Calculated properties

monoclinic HfO2(-111) hydroxylated to 2.3 bridged and 2.3 terminal OH groups/nm², surface Hf atom (bonded to 6 O, and to N of the adsorbate; 1.8 Å below the adsorbate-free surface's top heavy atom) beside intact adsorbed BuNH2, at a coverage of 0.76/nm² by r²SCAN+rVV10 → shortest bond length Hf-O 2.07 Å, longest bond length Hf-O 2.25 Å, bond length Hf-N (to the adsorbate) 2.36 Å